Simulation summary

DFT (LDA) predicts that NaICl2 [R-3m] has an electron effective mass of 0.71 m0.

DFT-PBEsol predicts that NaInO2 [R-3m] (+1% uniaxial strain along [11-20]) has an electron effective mass of 0.27 m0.

DFT-PBE predicts that AsGa3N4 [P3m1] (remark: doubtful: the gap is so narrow that the bands may be inverted) has an electron effective mass of 0.72 m0.

DFT-PBEsol predicts that ScAl3N4 [P3m1] (at 4 GPa) has an electron effective mass of 0.90 m0.

DFT-PBEsol predicts that Li2Rb2AsBr [R3m] (remark: doubtful: the gap is so narrow that the bands may be inverted) has an electron effective mass of 0.23 m0.

DFT-PBEsol gives GeZrSi2O8 [I-4m2] an electron effective mass of 0.38 m0.

DFT-r2SCAN predicts that BaCsBr3 [Pnma] (cell parameters taken from CsPbBr3) has an electron effective mass of 0.80 m0.

rSCAN gives Ti2N2O [Cmc2_1] (-3% isotropic strain within the (100) plane) an electron effective mass of 1.13 m0.